Calculated properties

CHCNH adsorbed on Rh(111) by RPBE//rev-vdW-DF2 (remark: the same calculation in rev-vdW-DF2 missed its lab check) → formation energy (against CH4(g), NH3(g) and H2(g)) 3.73 eV
one N atom replacing one O atom in amorphous Ga-Zn oxide (Ga:Zn atomic ratio 1:5), at an O site originally bonded to Zn at 1.93 Å, Zn at 1.95 Å, Zn at 1.95 Å, Zn at 2.02 Å, Fermi level at the conduction band minimum, against ½N2 and ½O2 by HSE06 (relaxed in HSE06) (remark: a learned potential made the glass; not checked against measurements, and a related check on crystals missed; one site in one model) → formation energy (charge +1) 6.20 eV, formation energy (charge 0) 4.72 eV, formation energy (charge -1) 3.56 eV
N_O in a-InGaZnO4 (cooling rate 270 K/ps), at an O site originally bonded to Ga at 1.82 Å, In at 2.14 Å, In at 2.32 Å, Fermi level at the conduction band minimum, against ½N2 and ½O2 by HSE06 (relaxed in HSE06) (remark: a learned potential made the glass; not checked against measurements, and a related check on crystals missed; one site in one model) → formation energy (charge +1) 4.80 eV, formation energy (charge 0) 4.54 eV, formation energy (charge -1) 3.54 eV
homoepitaxial Ru adatom on hcp Ru(11-20), in a larger cell of 160 sites, ideal cut by RPBE (remark: not checked against measurements; uses lower magnetic states in which it wasn't relaxed; this ideal face wouldn't be stable in equilibrium) → formation energy (against the bulk) 0.15 eV
Mo(CH2CHCH2)Cp(CO) adsorbed on Mo(321) by rev-vdW-DF2 (remark: this method missed its lab check) → formation energy (against Mo(s), CH4(g), H2O(g) and H2(g)) 5.59 eV
one Cl atom replacing one O atom in amorphous In-Ga-Zn oxide (In:Ga:Zn atomic ratio 2:2:1), at an O site originally bonded to Ga at 1.86 Å, In at 2.09 Å, In at 2.23 Å, Fermi level at the conduction band minimum, against ½Cl2 and ½O2 by HISS (remark: a learned potential made the glass; not checked against measurements; one site in one model) → formation energy (charge +1) 1.50 eV
an O vacancy near the interface of Al2O3 on Al0.25Ga0.75N(0001), 4.7 Å into the amorphous Al2O3 from interface 2, the N face, (000-1), of Al0.25Ga0.75N against Al2O3, at a site bonded to 3 Al, Fermi level at the VBM of Al0.25Ga0.75N, against O2 molecules by HSE06 (remark: one site in one model; a lower structure may be missing; not checked against measurements) → formation energy (charge +2) 0.49 eV
O_i in a-In-Ga-Zn-O (In:Ga:Zn = 1:1:2), at a site where it rests at charge 0 as a peroxide ion, with O bonded to Ga at 1.89 Å, Ga at 1.97 Å, and O bonded to Zn at 2.10 Å, In at 2.14 Å, Fermi level at the conduction band minimum, against ½O2 by HSE06 (remark: a learned potential made the glass; not checked against measurements, and a related check on crystals missed; one site in one model) → formation energy (charge 0) 1.07 eV
CCHCHCHC adsorbed on Al-terminated Al3Ta(110) by r2SCAN+rVV10//rev-vdW-DF2 (remark: the same calculation in rev-vdW-DF2 missed its lab check) → formation energy (against CH4(g) and H2(g)) 7.42 eV
Ir(CH2CHCH2)2 on the Si-terminated IrSi(011) surface (axes b < a < c) by r2SCAN+rVV10//rev-vdW-DF2 (remark: the same calculation in rev-vdW-DF2 missed its lab check) → formation energy (against Ir(s), CH4(g) and H2(g)) 5.08 eV
Co(cyclo[CCHCHCHCH])Cp adsorbed on Al/Co-terminated CoAl(110) by rev-vdW-DF2 (remark: this method missed its lab check) → formation energy (against Co(s), CH4(g) and H2(g)) 9.97 eV
one N atom replacing one O atom in amorphous In-Ga oxide (In:Ga atomic ratio 3:1), at an O site originally bonded to Ga at 1.84 Å, Ga at 1.98 Å, In at 2.24 Å, In at 2.43 Å, Fermi level at the conduction band minimum, against ½N2 and ½O2 by HSE06 (remark: a learned potential made the glass; not checked against measurements, and a related check on crystals missed; a single hole may be bound too weakly; one site in one model) → formation energy (charge 0) 4.65 eV